First-principles data

NO on the α-cristobalite SiO2(101) facet with 4.9 Si–CH3 moieties per nm², coverage 0.61 per nm², reacted: CH3NO (with CH3 from the surface, on Si)
functional: HSE06-D3//r2SCAN+rVV10
remark: not checked against measurements; other products may be lower
reactive adsorption energy from the gas (negative if exothermic): -0.76 eV

TaCl5 on hydroxylated w-ZnO(0001) with 5.6 bridge-bonded OH per nm², coverage 0.92 per nm², reacted: split into TaCl4 (on O and Zn) and Cl (on Zn), 1 Ta-Cl bond opened
functional: HSE06-D3//r2SCAN+rVV10
remark: not checked against measurements; the slab has an unscreened polarization field; other products may be lower
reactive adsorption energy from the gas (negative if exothermic): -5.38 eV

ClF3 on chlorinated m-HfO2(-111) with 2.3 on-top and 6.9 bridge-bonded Cl per nm², coverage 0.76 per nm², reacted: split into F2Cl2 (with Cl from the surface, on Hf) and F (on Hf), 1 Cl-F bond opened
functional: ωB97M-V//r2SCAN+rVV10
remark: not checked against measurements; other products may be lower
reactive adsorption energy from the gas (negative if exothermic): -1.41 eV

HBr adsorption on AlN(0001) with F coverage of three quarters relative to the top Al atoms, coverage 1.00 per nm², reacted: split into Br (on Al) and H (on F), 1 Br-H bond opened
functional: RPBE-D3//r2SCAN+rVV10
remark: not checked against measurements; the slab has an unscreened polarization field; other products may be lower
reactive adsorption energy from the gas (negative if exothermic): -1.20 eV

ZnEt2 adsorbed on fluorinated α-Al2O3(0001), with 5.1 terminal F and 5.1 bridging F per nm², coverage 0.73 per nm², reacted: split into ZnC2H5 (on F) and C2H5 (on Al), 1 Zn-C bond opened
functional: HSE06-D3//r2SCAN+rVV10
remark: not checked against measurements; other products may be lower
reactive adsorption energy from the gas (negative if exothermic): -1.46 eV

RuO4 on an otherwise clean Al(111) surface, coverage 0.91 per nm², reacted: split into RuO3 (on Al) and O (on Al), 1 Ru-O bond opened
functional: r2SCAN+rVV10
remark: this method missed its lab check; other products may be lower
reactive adsorption energy from the gas (negative if exothermic): -8.47 eV

AlMe2(OiPr) adsorbed on W(110), with half a layer of O in threefold hollows (2×1), coverage 0.88 per nm², reacted: split into AlC4H10O (on O and W) and CH3 (on W), 1 Al-C bond opened
functional: rev-vdW-DF2
remark: not checked against measurements; counts from the monomer, though the vapour can be largely dimers; other products may be lower
reactive adsorption energy from the gas (negative if exothermic): -2.43 eV

N,N-dimethyltrimethylsilylamine on a bare IrO2(110) slab, coverage 0.83 per nm², reacted: split into SiC4H12N (on Ir and O) and CH3 (on Ir), 1 Si-C bond opened
functional: rev-vdW-DF2
remark: the same calculation in r2SCAN+rVV10 missed its lab check; the thin slab distorts; other products may be lower
reactive adsorption energy from the gas (negative if exothermic): -5.12 eV

silicon precursor trisilylamine on pristine Pd(111), coverage 0.95 per nm², reacted: split into Si3NH6 (on Pd) and 3 × H (on Pd), 3 Si-H bonds opened
functional: r2SCAN+rVV10
remark: this method missed its lab check
reactive adsorption energy from the gas (negative if exothermic): -6.27 eV

hexafluoroacetylacetone (enol) adsorbed on GaN(0001), with OH on three in four of the top Ga atoms and H2O on the rest, coverage 0.95 per nm², reacted: split into C5HO2F6 (unbound) and H (on O), 1 O-H bond opened
functional: rev-vdW-DF2//r2SCAN+rVV10
remark: not checked against measurements; the slab has an unscreened polarization field; the surface is metastable, as it has a lower form; other products may be lower
reactive adsorption energy from the gas (negative if exothermic): -0.88 eV

Ge(100)-(2×1) with one OH and one H on each dimer (OH all on the same side of the row) and adsorbed SiH2I2, coverage 0.78 per nm², reacted: split into SiO2H3I (with H2O2 from the surface, unbound), H (on Ge) and I (on Ge), 1 Si-H and 1 I-Si bonds opened
functional: r2SCAN+rVV10
remark: not checked against measurements; other products may be lower
reactive adsorption energy from the gas (negative if exothermic): -2.78 eV

BCl3 adsorbed on bare diamond(100), with symmetric dimers (2×1), coverage 0.99 per nm², reacted: split into BCl2 (on C) and Cl (on C), 1 B-Cl bond opened
functional: r2SCAN+rVV10
remark: this method missed its lab check; other products may be lower
reactive adsorption energy from the gas (negative if exothermic): -2.79 eV

ZnEt2 adsorbed on bare rutile GeO2(110), coverage 0.93 per nm², reacted: split into ZnC2H5 (on O) and C2H5 (on Ge), 1 Zn-C bond opened
functional: ωB97M-V//r2SCAN+rVV10
remark: not checked against measurements; depends on the slab's thickness; other products may be lower
reactive adsorption energy from the gas (negative if exothermic): -2.96 eV

O3 on OH/H-terminated GaAs(110), one OH per top Ga and one H per top As, coverage 0.74 per nm², reacted: O3H (with H from the surface, on As)
functional: r2SCAN+rVV10
remark: not checked against measurements; the surface is metastable, as it has a lower form; other products may be lower
reactive adsorption energy from the gas (negative if exothermic): -2.44 eV

SiH2I2/Si0.5Ge0.5(100) with OH bonded to the dimer Si and H bonded to the dimer Ge, alternating from side to side along the row, coverage 0.82 per nm², reacted: split into SiH2I (on Ge) and I (on Si), 1 I-Si bond opened
functional: HSE06-D3//r2SCAN+rVV10
remark: not checked against measurements; one random arrangement of the alloy; other products may be lower
reactive adsorption energy from the gas (negative if exothermic): -0.99 eV

NF3 on hydroxylated β-Ga2O3(010) (5.8 terminal and 5.8 bridging OH per nm²), coverage 0.73 per nm², reacted: split into NOF (with O from the surface, unbound) and 2 × F (on Ga), 2 F-N bonds opened
functional: HSE06-D3//r2SCAN+rVV10
remark: not checked against measurements; other products may be lower
reactive adsorption energy from the gas (negative if exothermic): -4.12 eV

Si(100)-(2×1) with one NH2 and one H on each dimer (NH2 all on the same side of the row) and adsorbed NO, coverage 0.85 per nm², reacted: its N on 2 Si, inserted into a surface bond, and in the surface 1 Si-Si bond opened
functional: RPBE-D3//r2SCAN+rVV10
remark: not checked against measurements; other products may be lower
reactive adsorption energy from the gas (negative if exothermic): -1.44 eV

HBr adsorbate on a clean TiO2(001) substrate (anatase phase), coverage 0.78 per nm², reacted: split into Br (on Ti) and H (on O), 1 Br-H bond opened
functional: rev-vdW-DF2//r2SCAN+rVV10
remark: not checked against measurements; the real surface's reconstruction is left out; the surface is metastable, as it has a lower form; other products may be lower
reactive adsorption energy from the gas (negative if exothermic): -2.02 eV

InMe3 adsorbed on bare tetragonal SrTiO3(001), TiO2-ended, coverage 0.83 per nm², reacted: split into InCH3 (on O) and 2 × CH3 (on Ti), 2 In-C bonds opened
functional: RPBE-D3//r2SCAN+rVV10
remark: not checked against measurements; the real surface's reconstruction is left out
reactive adsorption energy from the gas (negative if exothermic): -1.35 eV

atomic N adsorbed on zinc-blende ZnS(110), with one H2S for each top Zn, a third of them split into SH and H, coverage 0.82 per nm², reacted: NSH2 (with H2S from the surface, on Zn)
functional: RPBE-D3//r2SCAN+rVV10
remark: not checked against measurements; the surface is metastable, as it has a lower form; other products may be lower
reactive adsorption energy from the gas (negative if exothermic): -3.48 eV

CF2/hydroxylated m-ZrO2(001), bridging OH density 7.5 nm⁻², coverage 0.93 per nm², reacted: split into CF (on O and Zr) and F (on Zr), 1 C-F bond opened
functional: HSE06-D3//r2SCAN+rVV10
remark: not checked against measurements; other products may be lower
reactive adsorption energy from the gas (negative if exothermic): -2.78 eV

W(NtBu)2(NMe2)2 adsorbed on bare Ti(0001), coverage 0.64 per nm², reacted: split into WC12H28N4 (on Ti) and 2 × H (on Ti), 2 C-H bonds opened
functional: vdW-DF2
remark: the same calculation in r2SCAN+rVV10 missed its lab check; other products may be lower
reactive adsorption energy from the gas (negative if exothermic): -5.22 eV

NF3 adsorbed on bare InP(110), coverage 0.68 per nm², reacted: split into N (on In and P), 2 × F (on P) and F (on In), 3 F-N bonds opened
functional: ωB97M-V//r2SCAN+rVV10
remark: the same calculation in r2SCAN+rVV10 missed its lab check; other products may be lower
reactive adsorption energy from the gas (negative if exothermic): -8.67 eV

NH2 on the fully C–H terminated 4H-SiC(000-1) surface, coverage 1.02 per nm², reacted: NH3 (with H from the surface, unbound)
functional: r2SCAN+rVV10
remark: not checked against measurements; other products may be lower
reactive adsorption energy from the gas (negative if exothermic): -0.64 eV